Computed values

| crystal | case | method | remark | result |
|---|---|---|---|---|
| amorphous SiO2 with 4.1 OH groups/nm² | C atom (in a molecule with no bond to the surface; bonded to 3 H and C; one of 4 alike) of intact adsorbed Si(OEt)4, surface coverage 0.69 nm⁻² | r2SCAN ΔSCF on r2SCAN+rVV10 geometries | its lab check passed, but had no case like this; one small patch, and a learned potential made the glass; the surface is metastable, as it has a lower form | C 1s core-electron binding energy (CEBE) from the adsorbate-free substrate's vacuum level on a scale anchored to one measured line 290.42 eV |
| 0.25 ML O(hcp)/Ru(0001)-(2×2) | C atom (in C4F5; bonded to 2 F and C, and to Ru of the surface) of reacted hexafluorobutadiene (split into F (on Ru) and C4F5 (on O and Ru)), surface coverage 0.99 nm⁻² | PBEsol ΔSCF on r2SCAN+rVV10 geometries | its lab check passed, but had no case like this; other products may be lower | C 1s core-level binding energy (CLBE, Fermi-level reference, aligned to one measured peak) 287.21 eV |
| pristine Mo(110) | C atom (in CH3Al; bonded to 3 H and Al) of the adsorbed product of the step AlMe2* → AlMe* + Me* (earlier: AlMe3 monomer dissociates at its bond to Me), surface coverage 0.89 nm⁻² | RPBE ΔSCF on r2SCAN+rVV10 geometries | its lab check passed, but had no case like this; the product may have lower forms; a charge-transfer final state, so the main line may lie higher | C 1s core-level binding energy (CLBE, Fermi-level reference, aligned to one measured peak) 283.62 eV |
| pristine Ir(111) | C atom (in C10H8Ru; bonded to H, 2 C and Ru; C-C 1.42 to 1.45 Å, C-Ru 2.21 Å; one of 4 alike) of reacted RuCp2 (split into C10H8Ru (on Ir) and 2 × H (on Ir)), surface coverage 0.98 nm⁻² | RPBE ΔSCF on r2SCAN+rVV10 geometries | its lab check passed, but had no case like this; other products may be lower | C 1s core-level binding energy (CLBE, Fermi-level reference, aligned to one measured peak) 284.40 eV |
| amorphous HfO2 with 6.7 OH per nm² | C atom (bonded to 3 H and N; one of 2 alike) of intact adsorbed SiMe3(NMe2), coverage 0.84 per nm² | PBEsol ΔSCF on r2SCAN+rVV10 geometries | its lab check passed, but had no case like this; one small patch, and a learned potential made the glass | C 1s core-electron binding energy (CEBE) from the adsorbate-free substrate's vacuum level on a scale anchored to one measured line 289.96 eV |
| Si(100)-(2×1) with every dimer capped by one OH and one H, the OH groups aligned on one side of the row | C atom (in C11H24N3Zr; bonded to 3 H and N; C-N 1.47 Å; one of 4 alike) of reacted ZrCp(NMe2)3 (turned into C11H24N3Zr (with H from the slab, on O)), surface coverage 0.85 nm⁻² | HSE06 ΔSCF on r2SCAN+rVV10 geometries | its lab check passed, but had no case like this; other products may be lower | C 1s core-electron binding energy (CEBE) from the adsorbate-free substrate's vacuum level on a scale anchored to one measured line 290.41 eV |
| clean (0001) face of Al2O3 in the alpha phase | C atom (bonded to 3 H and N; C-N 1.45 Å) of intact adsorbed ZrCp(NMe2)3, surface coverage 0.73 nm⁻² | HSE06 ΔSCF on r2SCAN+rVV10 geometries | its lab check passed, but had no case like this; partly dissociated, with a bond stretched by over 18%; at best metastable, as a reacted form is lower | C 1s core-electron binding energy (CEBE) from the adsorbate-free substrate's vacuum level on a scale anchored to one measured line 291.03 eV |
| clean (110) surface of RuAl | C atom (bonded to O and Mo, and to 2 Ru and Al of the surface; one of 2 alike) of intact adsorbed Mo(CO)6, surface coverage 1.00 nm⁻² | RPBE ΔSCF on r2SCAN+rVV10 geometries | its lab check passed, but had no case like this; at best metastable, as a reacted form is lower | C 1s core-level binding energy (CLBE, Fermi-level reference, aligned to one measured peak) 285.20 eV |